Compound & System & Method & Remark & Isotropic C-13 hyperfine coupling of the atom with the largest spin density, charge state 0 [MHz] \\
\hline
C DB backed by three Si atoms near the interface of SiO$_{2}$ with the polar faces of 4H-SiC, interface model 4 & in the 4H-SiC, 0.9 Å away from interface 2 with SiO$_{2}$, C face (000-1) & HSE06 & one site in one model; this method missed its lab check & 98.7 \\